First-principles data

- substitutional Na on the Hf site in amorphous Hf41Si11N48, site-averaged: RPBE on r2SCAN geometries (remark: not checked against measurements; a learned potential made the glass; only 2 sites gave a value; sites were chosen for an easy hop of the host's atom) barrier to jump into a neighbouring Hf vacancy 0.29 eV, excess activation energy of vacancy-mediated hopping over Hf's own (hop barrier difference less vacancy binding) -0.80 eV